First-principles data

Formula & Space group & System & Functional & Remark & Result \\
\hline
triclinic Pb3S2Te & P-1 & Sb_{Te} center, 1/4 substitution & r2SCAN & doubtful & substitution energy 1.52 eV \\
tetragonal AlCo2W & P4/mmm & - & r²SCAN+rVV10 & - & DOS near E_F (about ±0.2 eV) 0.365 states/eV per atom; mean magnitude of the group velocity on the Fermi surface 4.636 10⁵ m/s \\
Sc4BBrCl4 & C2/m & neutral B interstitial, 30-atom cell, from the pure elements & HSE06 & doubtful: it includes the strain energy of another functional's geometry & ΔE_f 1.14 eV \\
VFe2PdPt5 & Fmm2 & - & PBEsol & doubtful & average volume per atom 13.9 Å^3/atom \\
tetragonal Ga2Pd9Ta & P4/mmm & neutral Ga_{Ta} center, 48-atom supercell, referenced to the pure elements & HSE06 & doubtful: it includes the strain energy of another functional's geometry & ΔE_f 0.36 eV \\
orthorhombic Zn3AgBa2Sb4 & C222 & Pb_{Sb} center (site 1 of 3), 1/12 substitution & PBEsol+D3(BJ) & doubtful: it includes the strain energy of another functional's geometry & substitution energy 0.45 eV \\
trigonal HgGeS(11-20) surface & P3m1 & slab thickness = 7.1 Å & r²SCAN+SOC & - & ionization potential 5.52 eV \\
ScRuPtSn & I-4m2 & (100) surface, 6.4 Å film & HISS & doubtful: it includes the strain energy of another functional's geometry & surface energy 1.92 J m-2 \\
orthorhombic In3HgZn2Ba6 & Immm & - & SCAN+rVV10 & - & DOS near E_F (about ±0.4 eV) 0.694 states/eV per atom \\
tetragonal NaPoSe2(101) surface & I41/amd & slab thickness = 5.3 Å & LDA & doubtful: it includes the strain energy of another functional's geometry & surface energy 0.44 J m-2 \\
NaTmS2O8 & P21/m & (010) surface, 6.9 Å film & r2SCAN & - & calculated band-gap energy 1.37 eV \\
triclinic NiLiSO4F & P-1 & neutral V_{O} center (site 2 of 4), 32-atom supercell, referenced to the pure elements & HSE06 & - & ΔE_f 2.95 eV \\
Sc4CoCu3 & P4/mmm & - & SevenNet-l3i5 (machine-learned potential) & - & polycrystalline shear modulus in the Voigt-Reuss-Hill approximation 31.19 GPa; Young's modulus (Voigt–Reuss–Hill average) 85.10 GPa; C11 158.6 GPa; C12 75.83 GPa; C13 80.82 GPa; C33 148.2 GPa \\
orthorhombic Al2FeMn & Cmcm & neutral Al_{Fe} center, periodic cell with 32 atoms & PBEsol & - & largest displacement magnitude among host-lattice atoms 0.170 Å \\
trigonal IrMnLiO6(11-20) surface & P312 & slab thickness = 10.0 Å & HSE06 & - & calculated band-gap energy 1.42 eV \\
hexagonal Nb2CSi & P63/mmc & - & HSE06 & - & DOS near E_F (about ±0.2 eV) 0.276 states/eV per atom \\